Crystal	Space group	Case	Theory	Remark	Effective mass of electrons [m_e]	expt.
Hf3S4Se2	-	free-standing 2D crystal, -1.5% equibiaxial in-plane strain	WC	doubtful	0.37	-
ScYN2	P4/mmm	-	DFT-r2SCAN	doubtful	0.23	-
33R-SiC	R3m	-1.5% uniaxial strain along [11-20]	GFN1-xTB (tight binding)	-	0.57	unstrained SiC (α, wurtzite, P63mc): electron mass = 0.6 m_e
ordered Ge0.5Si2.5N4	Pm, no. 6	(100) plane strained biaxially by -2.25%, remaining dimensions unchanged	GFN1-xTB (tight binding)	doubtful	0.85	-
ZrSi2O6	C2	+2% uniaxial strain along [100], other dimensions held	GLLB-SC	-	0.70	-
zinc-blende GaP	F-43m	+1.2% biaxial strain in the (001) plane	DFT-PBE	-	0.10	unstrained GaP (zincblende, F-43m): electron mass = 0.35 m_e
CaSrSn2O6	P4/mmm, no. 123	-	SCAN	-	0.23	-
rutile SnO2	-	uniaxially strained by +1.5% along [001]	DFT (LDA)	-	0.17	unstrained SnO2 (P42/mnm): electron mass = 0.3 m_e (density-of-states)
La2SSe2	P-6m2, no. 187	-	DFT (LDA)	-	0.88	-
Ge8SSe3Te4	Pm, no. 6	-	DFT (LDA)	-	0.22	-
In3GaTeSe3	Cm, no. 8	-	PBE+D3(BJ)	-	0.07	-
MgCdZn2O4	P3m1, no. 156	+2% [11-20] uniaxial strain, lateral dimensions fixed	DFT-PBE	-	0.16	-
PbTiO4	Cmmm, no. 65	-	GLLB-SC	-	0.35	-
wurtzite AlSb	-	(0001) biaxial strain, ε = -4.5%	GLLB-SC	-	0.29	unstrained AlSb (F-43m): electron mass = 0.3 m_e (optical)
ordered Si0.75Ge0.25O2	Pmmm, no. 47	-	DFT (LDA)	-	0.51	-
In3GaSe4	P3m1	-	PBEsol+D3(BJ)	doubtful: the gap is so narrow that the bands may be inverted	0.06	-
La2ScAlO6	P4/mbm, no. 127	-	DFT-PBEsol	-	0.68	-
Nb2O5	I4/mmm, no. 139	pressurized to 1.5 GPa	DFT (LDA)	doubtful	0.32	Nb2O5 (phase not stated) at ambient pressure: electron mass = 3 m_e (density-of-states)
Ba4GeSeTe4	R3m, no. 160	-	DFT-PBEsol	-	0.35	-
Ag5PS4I2	Amm2	-	revPBE+D3(BJ)	-	0.20	-
Cs2AgSbBr6 double perovskite	Fm-3m	-	DFT-PBE	-	0.27	-
GaVO4	Cmmm	-	LAK	-	0.85	-
Ba2ZrTiO6	Pmm2, no. 25	+1.5% [001] uniaxial strain, lateral dimensions fixed	DFT-r2SCAN	-	0.82	-
Ca2InTaO6	I4/m, no. 87	-	DFT-PBEsol	doubtful	0.65	-